DFT results

DFT-r2SCAN gives monoclinic NbO$_{12}$WY$_5$ (space group C2, No. 5) a crystal density of 5.99 g/cm^3, an energy relative to competing phases of 22 meV atom⁻¹ and a crystal binding energy relative to isolated atoms of 7.13 eV atom⁻¹.
DFT-r2SCAN predicts that orthorhombic EuGaGeRh (space group Pnma, No. 62) has a crystal density of 8.33 g/cm^3, an energy relative to competing phases of 88 meV atom⁻¹, a crystal binding energy relative to isolated atoms of 4.30 eV atom⁻¹ and a DOS at the Fermi level of 0.76 per eV per atom.
DFT-r2SCAN gives trigonal CsN$_9$Y$_3$Zr$_5$ (space group P3m1, No. 156) a volume per atom of 14.0 Å³ per atom.
DFT-HSE06 gives MgZn2S3 (space group Cmc21) a total magnetic moment per atom of 0.00 μB/atom.
r2SCAN+rVV10 gives trigonal B$_3$MgNaSc (space group P$\bar{3}$m1, No. 164) an enthalpy of formation of -0.46 eV atom⁻¹.
DFT-r2SCAN predicts that tetragonal Cu$_5$Ni$_{10}$Pb$_2$V$_3$ (space group P$\bar{4}$m2, No. 115) has a crystal density of 9.29 g/cm^3, an energy relative to competing phases of 67 meV atom⁻¹, a crystal binding energy relative to isolated atoms of 4.35 eV atom⁻¹ and a DOS at the Fermi level of 0.61 per eV per atom.
DFT-r2SCAN gives tetragonal Co$_2$Ge$_7$Ni (space group I4/mmm, No. 139) a volume per atom of 14.7 Å³ per atom.
DFT-HSE06 gives triclinic Ac$_6$I$_{10}$Pt (space group P$\bar{1}$, No. 2) a theoretical E$_g$ (direct) of 0.71 eV and a theoretical energy gap including spin-orbit interaction of 0.69 eV.
r2SCAN+rVV10 gives orthorhombic arsenic tritelluride (space group Pnn2, No. 34) a total magnetic moment per atom of 0.00 μB/atom.
DFT-r2SCAN predicts that KLiNb2O4 (space group R-3m) has a crystal density of 5.53 g/cm^3 and a crystal binding energy relative to isolated atoms of 5.77 eV atom⁻¹.
r2SCAN+rVV10 predicts that monoclinic F$_7$GaNi (space group P2$_1$/c, No. 14) has a total magnetic moment per atom of 0.00 μB/atom.
DFT-r2SCAN gives rhombohedral NaP$_4$Si$_2$Ta (space group R3m, No. 160) an enthalpy of formation of -0.44 eV atom⁻¹.
DFT (LDA) predicts that rock-salt zirconium monocarbide (space group Fm$\bar{3}$m, No. 225) has a total magnetic moment per atom of 0.00 μB/atom.
DFT-r2SCAN predicts that orthorhombic As$_2$CdIn$_2$MgTe$_2$ (space group Pmn2$_1$, No. 31) has a volume per atom of 31.3 Å³ per atom.
DFT-r2SCAN predicts that the (310) surface of TiO (space group Pm-3m) has a workfunction of 3.07 eV. Experiment gives TiO (phase not stated) a work function of 4.7 eV (photoemission spectroscopy).
r2SCAN+rVV10 predicts that monoclinic Cl$_{39}$Hf$_{32}$Rb$_7$ (space group C2/m, No. 12) has a volume per atom of 24.6 Å³ per atom.
r2SCAN with spin-orbit coupling, by independent particles and with the shift to HSE06's gap, at 589 nm gives triclinic B$_3$S$_6$Sb (space group P$\bar{1}$, No. 2) (gap: HSE06, wavelength: 589, thickness: 500) a SOC-included sub-direct-gap refractive index at 589 nm of 2.40 and a birefringence at 589 nm (if below the direct band gap, with SOC) of 0.608.
DFT-r2SCAN predicts that tetragonal As$_4$Be$_2$GeSi (space group I$\bar{4}$, No. 82) has a total magnetic moment per atom of 0.00 μB/atom.
r2SCAN+D4 predicts that rhombohedral GeSb$_2$Te (space group R3m, No. 160) has a volume per atom of 30.2 Å³ per atom.
DFT-r2SCAN gives Li3Zr12O8N8 (space group P2/m) an enthalpy of formation of -2.42 eV atom⁻¹.
DFT-r2SCAN gives the monoclinic N$_3$V$_{32}$(203) surface (space group P2/m, No. 10) a workfunction of 3.74 eV.
DFT-PBEsol predicts that Sc3SbTe (space group Pnma) has an enthalpy of formation of -0.93 eV atom⁻¹.
r2SCANh predicts that orthorhombic In$_{15}$Mo$_8$O$_{48}$Sb (space group Cmm2, No. 35) (remark: the magnetic order is undecided) has a maximum on-site magnetic moment of 0.51 μB and a saturation magnetic polarisation J$_s$ of 0.03 T.
DFT-r2SCAN gives the (01-1) surface of LiBaAl3N4 (space group P-1) (remark: about 1.3 eV more on a face of like energy) a semilocal EA of -0.38 eV and an ionisation potential from a semi-local functional of 2.61 eV.